DFT results

Hg1 Pa3 in P4/mmm, #123 by DFT-r2SCAN => spectral width of the indefinite-permittivity range 0.00 eV, absorptive part ε_2 of the interband dielectric function averaged from 800 to 2500 nm 66
LaCoGaN in P4/nmm by DFT-r2SCAN => spectral width of the indefinite-permittivity range 0.00 eV, absorptive part ε_2 of the interband dielectric function averaged from 800 to 2500 nm 26
Au3 Ga4 Si2 Sr2 in Cmmm, #65 by DFT-r2SCAN => spectral width of the indefinite-permittivity range 0.00 eV, absorptive part ε_2 of the interband dielectric function averaged from 800 to 2500 nm 31
Ni6 P5 Sc2 in I4/mmm, #139 by DFT-r2SCAN => spectral width of the indefinite-permittivity range 0.00 eV, absorptive part ε_2 of the interband dielectric function averaged from 800 to 2500 nm 29
Br2 I1 Ru1 in Amm2, #38 by r2SCAN+rVV10 => spectral width of the indefinite-permittivity range 0.00 eV, absorptive part ε_2 of the interband dielectric function averaged from 800 to 2500 nm 1.3
Mg3 Ni2 Si3 in Cmcm, #63 by DFT-r2SCAN => spectral width of the indefinite-permittivity range 0.00 eV, absorptive part ε_2 of the interband dielectric function averaged from 800 to 2500 nm 39
Ag3Ga2Sn2 in P-1 by DFT-r2SCAN => spectral width of the indefinite-permittivity range 0.00 eV, absorptive part ε_2 of the interband dielectric function averaged from 800 to 2500 nm 57
Au4 Ca5 Rh1 in P4/mmm, #123 by DFT-r2SCAN => spectral width of the indefinite-permittivity range 0.00 eV, absorptive part ε_2 of the interband dielectric function averaged from 800 to 2500 nm 19
Y2Ni3Al in P63/mmc by DFT-r2SCAN => spectral width of the indefinite-permittivity range 0.00 eV, absorptive part ε_2 of the interband dielectric function averaged from 800 to 2500 nm 36
Zr4C3Sb in P63/mmc by DFT-r2SCAN => spectral width of the indefinite-permittivity range 0.00 eV, absorptive part ε_2 of the interband dielectric function averaged from 800 to 2500 nm 33
Au3 Ga4 La2 Pd1 in P-4m2, #115 by DFT-r2SCAN => spectral width of the indefinite-permittivity range 0.00 eV, absorptive part ε_2 of the interband dielectric function averaged from 800 to 2500 nm 42
Y6As3PSe2 in C2/m by DFT-r2SCAN => spectral width of the indefinite-permittivity range 0.00 eV, absorptive part ε_2 of the interband dielectric function averaged from 800 to 2500 nm 1.6
In2Sn in C2/m by DFT-r2SCAN => spectral width of the indefinite-permittivity range 0.00 eV, absorptive part ε_2 of the interband dielectric function averaged from 800 to 2500 nm 74
Co2 Fe7 in P-3m1, #164 by DFT-r2SCAN => spectral width of the indefinite-permittivity range 0.00 eV, absorptive part ε_2 of the interband dielectric function averaged from 800 to 2500 nm 27
Rh5 Zn1 in C2/m, #12 by DFT-r2SCAN => spectral width of the indefinite-permittivity range 0.00 eV, absorptive part ε_2 of the interband dielectric function averaged from 800 to 2500 nm 103
Ca1 Mg3 Zn8 in P3m1, #156 by DFT-r2SCAN => spectral width of the indefinite-permittivity range 0.00 eV, absorptive part ε_2 of the interband dielectric function averaged from 800 to 2500 nm 72
Cu3 In1 Ni2 in P6/mmm, #191 by DFT-r2SCAN => spectral width of the indefinite-permittivity range 0.00 eV, absorptive part ε_2 of the interband dielectric function averaged from 800 to 2500 nm 32
Rh5 Sr1 Y4 in P4/mmm, #123 by DFT-r2SCAN => spectral width of the indefinite-permittivity range 0.00 eV, absorptive part ε_2 of the interband dielectric function averaged from 800 to 2500 nm 29
Ga2 Ir1 La1 Ni1 in I-4m2, #119 by DFT-r2SCAN => spectral width of the indefinite-permittivity range 0.00 eV, absorptive part ε_2 of the interband dielectric function averaged from 800 to 2500 nm 36
In4 Ir1 Ru1 Sr2 in Amm2, #38 by DFT-r2SCAN => spectral width of the indefinite-permittivity range 0.00 eV, absorptive part ε_2 of the interband dielectric function averaged from 800 to 2500 nm 30
Au1 Cu2 Pt5 in Pbam, #55 by DFT-r2SCAN => spectral width of the indefinite-permittivity range 0.00 eV, absorptive part ε_2 of the interband dielectric function averaged from 800 to 2500 nm 65
Ga4 Ir5 W1 in P4/mmm, #123 by DFT-r2SCAN => spectral width of the indefinite-permittivity range 0.00 eV, absorptive part ε_2 of the interband dielectric function averaged from 800 to 2500 nm 39
B1 La2 Pt6 Sn1 in R-3m, #166 by DFT-r2SCAN => spectral width of the indefinite-permittivity range 0.00 eV, absorptive part ε_2 of the interband dielectric function averaged from 800 to 2500 nm 30
Al1 La2 Mg3 in R-3m, #166 by DFT-r2SCAN => spectral width of the indefinite-permittivity range 0.00 eV, absorptive part ε_2 of the interband dielectric function averaged from 800 to 2500 nm 44